Simulation summary

| crystal | case | theory | remark | W 4f7/2 core-level binding energy (CLBE, Fermi-level reference, aligned to one measured peak) [eV] | W 4f7/2 CLS relative to the substrate component [eV] | initial-state contribution to the substrate-referenced tungsten 4f7/2 binding-energy shift [eV] | final-state relaxation term in BE(W 4f7/2) − BE(substrate W 4f7/2) [eV] |
|---|---|---|---|---|---|---|---|
| pristine W(110) | surface W atom (bonded to 10 W, and to 2 C and Ru of the adsorbate; 0.1 Å above the adsorbate-free surface's top heavy atom) beside intact adsorbed (2,4-dimethylpentadienyl)(ethylcyclopentadienyl)ruthenium, coverage 0.88 per nm² | r2SCAN ΔSCF on r2SCAN+rVV10 geometries | its lab check passed, but had no case like this; partly dissociated, with a bond stretched by over 18% | 31.37 | -0.02 | 0.06 | -0.08 |